- ScVP (scandium vanadium phosphide) (space group P4/nmm): r2SCAN electrons per atom (filled shells, Sc 3d) 2.1, band centre from the Fermi level (filled shells, Sc 3d) -1.92 eV, electrons per atom (filled shells, V 3d) 4.1, band centre from the Fermi level (filled shells, V 3d) -1.95 eV, electrons per atom (filled shells, P 3p) 3.9, band centre from the Fermi level (filled shells, P 3p) -4.25 eV
- La6CoIn2N (lanthanum cobalt indium nitride) (space group P-1): r2SCAN electrons per atom (filled shells, In 5s) 1.3, band centre from the Fermi level (filled shells, In 5s) -5.04 eV, electrons per atom (filled shells, In 5p) 2.3, band centre from the Fermi level (filled shells, In 5p) -1.04 eV, electrons per atom (filled shells, N 2p) 3.9, band centre from the Fermi level (filled shells, N 2p) -3.36 eV
- LaAg2O4 (lanthanum silver oxide) (space group I41/a): r2SCAN electrons per atom (filled shells, La 5d) 1.1, band centre from the valence band top (filled shells, La 5d) -3.48 eV, electrons per atom (filled shells, La 4f) 0.2, band centre from the valence band top (filled shells, La 4f) -2.45 eV, electrons per atom (filled shells, Ag 4d) 9.2, band centre from the valence band top (filled shells, Ag 4d) -4.40 eV
- CoCl3F4 (space group P-1): r2SCAN+U+rVV10 electrons per atom (filled shells, Co 3d) 6.6, band centre from the Fermi level (filled shells, Co 3d) -4.49 eV, electrons per atom (filled shells, Cl 3p) 4.6, band centre from the Fermi level (filled shells, Cl 3p) -2.90 eV, electrons per atom (filled shells, F 2p) 5.6, band centre from the Fermi level (filled shells, F 2p) -2.35 eV
- C17H14CuN5S (space group P-1): r2SCAN+rVV10 electrons per atom (filled shells, H 1s) 0.6, band centre from the valence band top (filled shells, H 1s) -7.40 eV, electrons per atom (filled shells, S 3p) 4.4, band centre from the valence band top (filled shells, S 3p) -3.82 eV
- LaMnAl11O19 (space group P63mc): r2SCAN+U electrons per atom (filled shells, Al 3p) 0.7, band centre from the valence band top (filled shells, Al 3p) -5.25 eV, electrons per atom (filled shells, O 2p) 5.2, band centre from the valence band top (filled shells, O 2p) -4.10 eV
- Mg14AgSn (space group P4/mmm): r2SCAN electrons per atom (filled shells, Ag 4d) 9.9, band centre from the Fermi level (filled shells, Ag 4d) -5.14 eV, electrons per atom (filled shells, Sn 5s) 1.8, band centre from the Fermi level (filled shells, Sn 5s) -7.55 eV, electrons per atom (filled shells, Sn 5p) 4.2, band centre from the Fermi level (filled shells, Sn 5p) -2.95 eV
- MoO3 (space group Pnma): r2SCAN electrons per atom (filled shells, Mo 4d) 3.3, band centre from the valence band top (filled shells, Mo 4d) -4.22 eV, electrons per atom (filled shells, O 2p) 4.7, band centre from the valence band top (filled shells, O 2p) -2.54 eV
- YZn11Ge (yttrium zinc germanide) (space group C2/m): r2SCAN electrons per atom (filled shells, Ge 4p) 3.9, band centre from the Fermi level (filled shells, Ge 4p) -4.26 eV
- Ag6ZnSb (silver zinc antimonide) (space group P-1): r2SCAN electrons per atom (filled shells, Ag 4d) 9.9, band centre from the Fermi level (filled shells, Ag 4d) -4.92 eV, electrons per atom (filled shells, Zn 3d) 10, band centre from the Fermi level (filled shells, Zn 3d) -7.54 eV, electrons per atom (filled shells, Sb 5s) 1.8, band centre from the Fermi level (filled shells, Sb 5s) -9.46 eV
- CdSb4Se7 (space group P-3m1): r2SCAN+rVV10 electrons per atom (filled shells, Cd 4d) 10, band centre from the valence band top (filled shells, Cd 4d) -8.79 eV, electrons per atom (filled shells, Sb 5s) 1.9, band centre from the valence band top (filled shells, Sb 5s) -8.71 eV, electrons per atom (filled shells, Sb 5p) 2.5, electrons per atom (filled shells, Se 4p) 4.5
- Pd3AgTe (palladium silver telluride) (space group P21/m): r2SCAN electrons per atom (filled shells, Pd 4d) 9.4, band centre from the Fermi level (filled shells, Pd 4d) -2.65 eV, electrons per atom (filled shells, Ag 4d) 9.9, band centre from the Fermi level (filled shells, Ag 4d) -4.49 eV, electrons per atom (filled shells, Te 5s) 1.8, band centre from the Fermi level (filled shells, Te 5s) -12.49 eV
- FeHfTaO6 (iron hafnium tantalum oxide) (space group P42nm): r2SCAN+U electrons per atom (filled shells, O 2p) 5.0, band centre from the valence band top (filled shells, O 2p) -2.59 eV
- SrMo2O4(PO4)2 (space group P21/c): r2SCAN electrons per atom (filled shells, Mo 4d) 3.4, band centre from the valence band top (filled shells, Mo 4d) -4.13 eV, electrons per atom (filled shells, P 3p) 1.0, band centre from the valence band top (filled shells, P 3p) -5.08 eV, electrons per atom (filled shells, O 2p) 4.9, band centre from the valence band top (filled shells, O 2p) -2.59 eV
- CaRhGa5 intermetallic (space group P4/mmm): r2SCAN electrons per atom (filled shells, Rh 4d) 8.4, band centre from the Fermi level (filled shells, Rh 4d) -3.01 eV, electrons per atom (filled shells, Ga 4s) 1.2, band centre from the Fermi level (filled shells, Ga 4s) -6.21 eV, electrons per atom (filled shells, Ga 4p) 2.1, band centre from the Fermi level (filled shells, Ga 4p) -3.28 eV
- Ag2InGa6 intermetallic (space group C2/m): r2SCAN electrons per atom (filled shells, Ga 4s) 1.2, band centre from the Fermi level (filled shells, Ga 4s) -6.04 eV, electrons per atom (filled shells, Ga 4p) 2.0, band centre from the Fermi level (filled shells, Ga 4p) -3.69 eV